Simulation summary

## L12 MnZn3 in Pm-3m
r²SCAN, for the best-conducting or the mean polarisation results
lowest plasmon energy for the most conductive or the average polarisation: 13.87 eV

## Li2PdGa in F-43m
r²SCAN, for the best-conducting or the mean polarisation results
remark: above a zero of ε1 at 4.36 eV that is too damped to count
lowest plasmon energy for the most conductive or the average polarisation: 7.46 eV

## Cs4PtAu3 in P2/m
r²SCAN+rVV10, for the best-conducting or the mean polarisation results
lowest plasmon energy for the most conductive or the average polarisation: 5.83 eV

## Heusler LuPd2In
r²SCAN, for the best-conducting or the mean polarisation results
lowest plasmon energy for the most conductive or the average polarisation: 12.22 eV